gas-phase reaction SiH3(NMe2) + HF → SiH3F + HNMe2 by CCSD(T)//PBE0-D3(BJ) (remark: not checked against measurements; the barrier from the reactants' complex may be much higher) -> ΔH^‡ at 298 K for one step, referenced to isolated reactants 10.5 kJ mol⁻¹
gas-phase reaction Al(N(CH3)2)2(dmap) → Al(CH3N(CH3)CH2CH(CH2)O)(N(CH3)2) + HN(CH3)2, dmap: 1-dimethylamino-2-propoxide by CCSD(T)//PBE0-D3(BJ) (remark: the same calculation in ωB97M-V missed its lab check on main-group barriers) -> ΔH‡ at 298 K for one step 216.7 kJ mol⁻¹
gas-phase reaction BMe2(OMe) → BHMe2 + HCHO by CCSD(T)//PBE0-D3(BJ) (remark: not checked against measurements) -> enthalpy of activation, ΔH‡, at T = 298 K for one step 249.0 kJ mol⁻¹
gas-phase reaction SiH2(NMe2)2 → Si(NMe2)2 + H2 by PBE0-D3(BJ) (remark: the same calculation in ωB97M-V missed its lab check) -> enthalpy of activation, ΔH‡, at T = 298 K for one step 289.4 kJ mol⁻¹, single-step entropy of activation, ΔS‡, at 298 K and 1 bar 7 J/(mol K)
the gas-phase reaction Ti(OiPr)4 → TiH(OiPr)3 + Me2CO by ωB97M-V//PBE0-D3(BJ) (remark: not checked against measurements; the saddle lies below the separated products) -> enthalpy of activation, ΔH‡, at T = 298 K for one step 184.9 kJ mol⁻¹, one-step activation free energy at 298 K and 1 bar 184 kJ mol⁻¹, one-step activation free energy at 500 K and 1 bar 182 kJ mol⁻¹, one-step activation free energy at 700 K and 1 bar 180 kJ mol⁻¹
gas-phase reaction Ni(Me-amd)2 → NiH(Me-amd) + CH3NC(CH3)NCH2, Me-amd: N,N'-dimethylacetamidinate by r2SCAN+rVV10//ωB97M-V (remark: the same calculation in ωB97M-V missed its lab check on main-group barriers; the saddle lies below the separated products; a bond opens before this saddle, over an unknown barrier; the products need a change of spin) -> ΔH‡ at 298 K for one step 110.3 kJ mol⁻¹
gas-phase reaction TeH(SH) → Te + H2S by CCSD(T)//PBE0-D3(BJ) (remark: not checked against measurements; the products need a change of spin) -> enthalpy of activation, ΔH‡, at T = 298 K for one step 136.3 kJ mol⁻¹
gas-phase reaction cyclo[C(CH(CH3)2)CH2CH2C(CH3)CHCH] → cyclo[C(C(CH3)2)CH2CHC(CH3)CHCH] + H2 by ωB97M-V//PBE0-D3(BJ) (remark: this method missed its lab check on main-group barriers) -> ΔH‡ at 298 K for one step 453.6 kJ mol⁻¹
gas-phase reaction Co(EtCp)2 → Co + [CH3][CH2][C]1[CH][CH][CH]([CH]2[CH][CH][CH][C]2[CH2][CH3])[CH]1 by ωB97M(2)//PBE0-D3(BJ) (remark: the same calculation in ωB97M-V missed its lab check on main-group barriers; the saddle lies below the separated products; a ground state's spin is unsure; a bond opens before this saddle, over an unknown barrier; the products need a change of spin) -> ΔH‡ at 298 K for one step 316.4 kJ mol⁻¹
gas-phase reaction Mo(CO)5 + Si(NH2)4 → MoH(NHSi(NH2)3)(CO)5, second reactant: a molecular model of an amino group; surface modeled: silicon nitride by ωB97M-V//ωB97X-D3(BJ) (remark: not checked against measurements) -> enthalpy of the singlet transition state relative to the separated reactants at 298 K 89.9 kJ mol⁻¹
gas-phase reaction Zn(NEt2)2 → Zn(NHEt)(NEt2) + C2H4 by ωB97M(2)//PBE0-D3(BJ) (remark: not checked against measurements) -> enthalpy of activation, ΔH‡, at T = 298 K for one step 267.7 kJ mol⁻¹
gas-phase reaction Si(nPr)Cl3 → SiHCl3 + propene by CCSD(T)//PBE0-D3(BJ) (remark: not checked against measurements) -> enthalpy of activation, ΔH‡, at T = 298 K for one step 326.3 kJ mol⁻¹
gas-phase ligand exchange Al(CH3CH(CH3)O)(CH3)2 + SiH2Cl2 → Al(CH3CH(CH3)O)(CH3)Cl + SiH2ClCH3 by ωB97M-V//ωB97X-D3(BJ) (remark: not checked against measurements) -> enthalpy of the singlet transition state relative to the separated reactants at 298 K 64.8 kJ mol⁻¹
gas-phase reaction SiMe3(OEt) + HF → SiMe3F + EtOH by ωB97M-V//PBE0-D3(BJ) (remark: not checked against measurements; the barrier from the reactants' complex may be much higher) -> ΔH^‡ at 298 K for one step, referenced to isolated reactants 64.9 kJ mol⁻¹, single-step activation free energy from separated reactants at 298 K and 1 bar 110 kJ mol⁻¹, single-step activation free energy from separated reactants at 500 K and 1 bar 141 kJ mol⁻¹, single-step activation free energy from separated reactants at 700 K and 1 bar 173 kJ mol⁻¹
the gas-phase silylation Al(CH3CH(CH3)O)(CH3)2 + SiH4 → Al(SiH3)(CH3)2 + CH3CH(CH3)OH by PW6B95-D3(BJ)//ωB97X-D3(BJ) (remark: not checked against measurements; the saddle lies below the separated products) -> enthalpy of the singlet transition state relative to the separated reactants at 298 K 115.5 kJ mol⁻¹
gas-phase silylation Ta((CH3)3CN)(N(CH3)2)3 + Si2H6 → Ta((CH3)3CN)(N(CH3)2)2(SiH3) + SiH3N(CH3)2 by ωB97M-V//ωB97X-D3(BJ) (remark: not checked against measurements) -> enthalpy of the singlet transition state relative to the separated reactants at 298 K 51.5 kJ mol⁻¹